Computed values

[Tersoff (force field)] ordered Si0.5Ge0.5 [Pmma], (2,2) superlattice: average volume per atom = 21.3 Å³/atom
[DFT (PBEsol)] InGaAsP [Pmm2], (3,3) superlattice (remark: doubtful: the gap is so narrow that the bands may be crossed or inverted): calculated energy gap = 0.11 eV
[PBE+D3(BJ)] HfSTe, two-dimensional crystal, bilayer, parallel stacking, Te over Hf (remark: doubtful): vacuum work function = 4.84 eV
[PET-OMat-S (machine-learned potential)] AuCu3-type ThSn3: E_form = -0.46 eV per atom
[PET-OMAD-S+D3(BJ) (machine-learned potential)] ordered Na0.5Li0.5Se [P63/mmc]: average volume per atom = 20.2 Å³/atom
[MS2] InGaTe2, sheet, two layers, parallel, Te over a hollow (remark: doubtful): EA = 4.14 eV
[DFT (PBEsol)] Ni3Sn2BiSb [Pm], (2,2) superlattice: mass per unit volume = 9.610 g/cc, nearest-neighbor distance averaged over all atoms = 2.585 Å, unit-cell edge length a = 5.303 Å, lattice constant b = 4.062 Å, length of lattice vector c = 12.15 Å, conventional unit-cell parameter β = 100.7 °
[DFT-LDA] molybdenum ditelluride, two-dimensional crystal: EA = 3.88 eV